First-principles data

At the GFN1-xTB (tight binding) level, trigonal Ge3Si2C (No. 156) shows a near-Fermi-level density of states (DOS, window half-width ≈ 0.4 eV) of 0.122 states/eV per atom.

According to HSE06, a neutral F interstitial in Li4Mg2SiGe (Cmm2) (32-atom cell, from the pure elements) (remark: doubtful: it includes the strain energy of another functional's geometry) has a ΔE_f of -3.51 eV.